DFT results

crystal & symmetry & case & method & remark & result \\
\hline
SiMe4 adsorbed on β-Si3N4(0001) with 6.0 F and 6.0 NH per nm² & - & 0.67 intact molecules per nm² & rev-vdW-DF2//r2SCAN+rVV10 & not checked against measurements & E_ads (negative for stable adsorption) -0.31 eV \\
adsorbate-free Ir(111) & - & Si atom (bonded to H and 3 N) of intact adsorbed SiH(NMe2)3, adsorbed at a surface density of 0.98 × 10¹⁴ per cm² & r2SCAN+rVV10 & at best metastable, as a reacted form is lower & length of the Si–H bond 1.65 Å; length of the Si–N bond 1.69 Å; Δz above the uppermost heavy atom of the adsorbate-free surface 3.4 Å \\
CHCHCC on the mixed aluminum/iridium-terminated IrAl (110) surface & - & - & rev-vdW-DF2 & - & shortest C-Ir distance (adsorbate C, surface Ir) 1.95 Å; shortest C-Al distance (adsorbate C, surface Al) 2.18 Å; longest C-C bond length in the adsorbate 1.44 Å; intra-adsorbate C–H bond length 1.10 Å \\
gas-phase electron-impact dissociative ionization SiHFCl2 + e⁻ → H⁺ + SiFCl2 + 2e⁻ & - & - & PBE0-D3(BJ)//ωB97X-D3(BJ) & not checked against measurements & 0 K thermochemical threshold energy 17.43 eV \\
amorphous multicomponent oxide with In, Ga and Zn cations in a mole ratio of 1:3:6 & - & O atom (of a hydroxyl; neighbours Zn at 1.97 Å (which has 4 O), In at 2.15 Å (5 O); H at 0.970 Å; 0.97 Å from the defect) at interstitial H (charge +1; as a hydroxyl; nearest metals Zn at 2.5 Å, In at 2.5 Å, Zn at 2.8 Å, In at 2.8 Å and Zn at 2.8 Å), broadening = 1 eV, energy calibrated to expt. ZnO peak & LAK with a full core hole on r2SCAN geometries & such values missed their lab check; a learned potential made the glass & O K-edge absorption onset at a cross section of 0.25 Mb 533.04 eV; O K-edge absorption centroid position in the 528–548 eV window 539.06 eV; O K-edge XANES peak energy (peak 1 of 2) 534.5 eV; O K-edge XAS peak position (peak 2 of 2) 537.9 eV \\
ion-pair production in the gas phase (e + RuBr2(CO)2 → RuBr(CO)2⁺ + Br⁻ + e) & - & - & ωB97M-V//ωB97X-D3(BJ) & not checked against measurements & 0 K thermochemical threshold energy 7.67 eV \\
bare Mo(110) & - & surface Mo atom (bonded to 10 Mo, and to 2 C and Ru of the adsorbate; 0.1 Å above the adsorbate-free surface's top heavy atom) beside intact adsorbed (benzene)(1,3-cyclohexadiene)ruthenium, coverage 0.89 per nm² & r2SCAN ΔSCF on r2SCAN+rVV10 geometries & its lab check passed, but had no case like this; partly dissociated, with a bond stretched by over 18% & Mo 3d5/2 XPS peak position on a Fermi-referenced binding-energy scale calibrated with one measured line 227.95 eV; molybdenum 3d5/2 core-electron binding energy shift (ΔCEBE) from the same level in the substrate 0.06 eV; ΔBE_initial(Mo 3d5/2) vs. substrate peak 0.20 eV; relaxation contribution to the Mo 3d5/2 chemical shift with respect to the substrate peak -0.14 eV \\
monoclinic HfO2 & P2_1/c, #14 & interstitial Cr (Cr_i) & r²SCAN & - & r_min(Cr–O), charge state q = -2 1.95 Å \\
OH-terminated α-cristobalite SiO2(101) with 4.9 single Si-OH groups per nm² & - & band of the O-H stretch of OH bonded to Si (the lower in wavenumber of 2 such; one mode per cell) at the reacting site after the step Hf-O-H* + HfCl4 → Hf-O-HfCl3* + HCl (earlier: HfCl4 binds at O-H and loses Cl as HCl, then H2O replaces the grafted group's Cl with OH, releasing HCl (three times)), 1.6 nm² per periodic cell & r2SCAN+rVV10 & the product may have lower forms & bond length averaged over the stretching bonds 0.966 Å; Cartesian interatomic force constant along the bond 48.2 eV/Å² \\
cubic Pb3 Y1 & Pm-3m, #221 & r2SCAN-relaxed structure & r²SCAN & - & ρλ at constant λ 10.1 ×10⁻¹⁶ Ω m² \\
polar orthorhombic (Pca21) ZrO2 with Gd on 12.5% of the cation sites and compensating vacancies on 3.12% of the O sites & - & (111) film at 0% biaxial strain, one quasi-random Zr28Gd4O62 cell & LDA & not checked against measurements; a more distorted form of the stress-free polar phase is lower & direction-averaged clamped-strain static permittivity 32.0; out-of-plane static dielectric constant at fixed strain 29.1; mean high-frequency relative permittivity 5.30; ε_11^S (static, a = long axis) 20.9; ε_b at fixed strain (static) 27.2; static dielectric constant along the polar c axis at fixed strain 47.9 \\
Ti2AlN & P63/mmc & - & LAK & not checked against measurements & G/A (ballistic) across (0001) 0.475 ×10¹⁵ S/m²; G/A (ballistic) across (10-10) 0.534 ×10¹⁵ S/m²; G/A (ballistic) across (11-20) 0.536 ×10¹⁵ S/m²; G/A (ballistic) across (10-11) 0.548 ×10¹⁵ S/m²; average Sharvin conductance per unit area over all plane orientations 0.551 ×10¹⁵ S/m² \\